Y2FeC2 (C2/m)
functional: HSE06
magnetic moment: 0.40 μB per atom

Co3Al2Si (P4/mmm), (110) surface, 5.9 Å film
functional: PBEsol
magnetic moment: 0.02 μB per atom

MnFe2Ni (R-3m, #166), (11-20)-oriented surface, film thickness 3.6 Å
functional: PBEsol
remark: doubtful
magnetic moment: 1.84 μB per atom

Co2Pt (C2/m, #12), (100)-oriented surface, film thickness 3.9 Å
functional: HSE06
magnetic moment: 1.64 μB per atom